N-decorated O vacancy near the interface of amorphous HfO$_{2}$ on amorphous In$_{3}$GaZn$_{2}$O$_{8}$, 0.1 Å into the amorphous HfO2 from interface 1
functional: TASK
remark: one site in one model; includes a wider rearrangement of the stack; the same calculation in HSE06 missed its lab check
transition level above valence band of amorphous In3GaZn2O8 (+4/+1): 0.51 eV